Calculated properties

grain-boundary Al in fcc Cu (Σ27 symmetric tilt, (115) plane, [11̄0] axis), solute at the Cu site with the most free volume, 1 atom per 1.00 nm² / DFT (r2SCAN) (remark: this method missed its lab check) / energy change on moving the solute from a substitutional site in bulk Cu to the segregation site: -0.12 eV